Simulation summary

formula & symmetry & case & theory & remark & result & expt. \\
\hline
(010)-oriented K$_2$BiSbTe$_4$ surface & No. 12 & 11.2 Å slab & DFT-PBEsol & - & avg. NN distance r$_{NN}$ 3.103 angstrom; film thickness (nucleus to nucleus) 9.413 angstrom; shortest interatomic distance d$_{min}$ 2.857 angstrom & - \\
Ti2CoNiSi2 & Pmn21 & (100) surface, 7.3 Å film & DFT-PBE & - & avg. NN distance r$_{NN}$ 2.346 angstrom; film thickness (nucleus to nucleus) 5.948 angstrom; shortest interatomic distance d$_{min}$ 2.251 angstrom & - \\
(010)-oriented CoB surface & No. 62 & 6.1 Å slab & DFT-PBEsol & - & avg. NN distance r$_{NN}$ 1.922 angstrom; film thickness (nucleus to nucleus) 4.486 angstrom; shortest interatomic distance d$_{min}$ 1.799 angstrom & - \\
GaAl2N3 & Cmc21 & (100) surface, 14.1 Å film & DFT-PBEsol & - & avg. NN distance r$_{NN}$ 1.869 angstrom; film thickness (nucleus to nucleus) 12.61 angstrom; shortest interatomic distance d$_{min}$ 1.790 angstrom & - \\
β-Ge$_3$N$_4$ & - & - & DFT-PBEsol & - & avg. NN distance r$_{NN}$ 1.837 angstrom; length of lattice vector a 8.057 angstrom; unit cell dimension c 3.085 angstrom; mean nearest-neighbour (NN) distance of germanium for a coordination number of 4 1.841 angstrom & a = 8.028, c = 3.077 Å (β) \\
1T-VTe$_2$ & No. 164 & two-dimensional crystal, 1-layer & PBE+D3(BJ) & - & avg. NN distance r$_{NN}$ 2.684 angstrom; thickness t measured between outermost atomic centres 3.505 angstrom; length of lattice vector a 3.522 angstrom & - \\
(11$\bar{2}$0)-oriented MgPbCSe surface & No. 160 & 5.9 Å slab & DFT-PBEsol & doubtful: the cells may differ in a second way, such as a distortion that only some of them made, so their differences needn't come from the stated change & avg. NN distance r$_{NN}$ 2.165 angstrom; film thickness (nucleus to nucleus) 5.592 angstrom; shortest interatomic distance d$_{min}$ 1.273 angstrom & - \\
(001)-oriented FeGa$_3$ surface & No. 136 & 6.6 Å slab & DFT-PBE & doubtful & avg. NN distance r$_{NN}$ 2.407 angstrom; film thickness (nucleus to nucleus) 6.299 angstrom; shortest interatomic distance d$_{min}$ 2.294 angstrom & - \\
(110)-oriented alpha-cristobalite SiO$_2$ surface & No. 92 & 10.5 Å slab & DFT (LDA) & - & avg. NN distance r$_{NN}$ 1.604 angstrom; film thickness (nucleus to nucleus) 10.34 angstrom; shortest interatomic distance d$_{min}$ 1.467 angstrom & - \\
hcp Y & P63/mmc & (11-20) surface, 9.0 Å film & DFT-PBEsol & - & avg. NN distance r$_{NN}$ 3.414 angstrom; film thickness (nucleus to nucleus) 7.006 angstrom; shortest interatomic distance d$_{min}$ 3.409 angstrom & - \\
orthorhombic PtSi & Pnma & (001) surface, 14.8 Å film & DFT-PBEsol & - & avg. NN distance r$_{NN}$ 2.408 angstrom; film thickness (nucleus to nucleus) 13.82 angstrom; shortest interatomic distance d$_{min}$ 2.364 angstrom & - \\
(11$\bar{2}$0)-oriented CdCuS$_2$ surface & No. 156 & 5.7 Å slab & DFT-PBEsol & - & avg. NN distance r$_{NN}$ 2.271 angstrom; film thickness (nucleus to nucleus) 4.437 angstrom; shortest interatomic distance d$_{min}$ 2.189 angstrom & - \\